Computed values

Crystal & Space group & System & Theory & Remark & Result \\
\hline
MgPbZr₂S₆ & Pm, #6 & Ta(Zr), 1 out of 6 & optB88-vdW & - & calculated widest band gap in the vicinity of the Fermi level 1.307 eV; calculated gap between the highest occupied and lowest unoccupied levels 0.000 eV \\
rutile-type PdF2 & P42/mnm & (100) surface, 12.0 Å film & PET-MAD-S 1.6 (machine-learned potential) & - & surface energy per unit area 0.72 J/m2 \\
HfTi3O8 & Cm & - & DFT-PBEsol & - & lattice parameter a 12.43 Å; b 3.798 Å; lattice parameter c 6.633 Å; lattice parameter β (conventional cell) 107.1 degrees \\
MgBe₂As₂ (112̄0) surface & P3̄m1, #164 & 3.8 Å thick film & DFT (LDA) & - & IP 5.53 eV \\
LuThAl6 & P-6m2 & (11-20) surface, 6.3 Å film & MACE-MPA-0 (machine-learned potential) & - & surface energy per unit area 1.11 J/m2 \\
Ag₂CuSn (010) surface & P2₁/m, #11 & 9.3 Å thick film & DFT (r2SCAN) & - & density of states within about 0.2 eV of the Fermi energy 0.268 states/eV per atom \\
Na₈TiSiO₈ & P1, #1 & - & DFT-PBEsol & - & Na₄SiO₄–Na₄TiO₄ mixing energy (P1̄ endmembers as reference) 3.514 meV/atom \\
WIr₃O₈ & R3̄, #148 & N(O) (next to 3 Ir), 6.25% N doping & DFT-PBEsol & - & density of states within about 0.4 eV of the Fermi energy 0.252 states/eV per atom \\
InGaSe₂ & P2/m, #10 & - & TPSS & - & density of states within about 0.4 eV of the Fermi energy 0.368 states/eV per atom \\
ScTaGe₂Te₂ & P4mm, #99 & neutral V(Te) (5-fold site), 24-atom cell, chemical potentials of the pure elements & DFT (LDA) & doubtful: it includes the strain energy of another functional's geometry & defect formation energy 2.46 eV \\
Na₃BSe₂S & Cc, #9 & - & DFT (r2SCAN) & - & volume 22.5 Å³/atom \\
ScAl2N3 & P63mc & Hg substituting for Sc, 1 in 6 & hybrid DFT (HSE06) & - & calculated widest band gap in the vicinity of the Fermi level 3.115 eV; calculated gap between the highest occupied and lowest unoccupied levels 0.000 eV; net μ_spin per cell 1 μB; largest local magnetic moment (spin contribution) 0.221 μB \\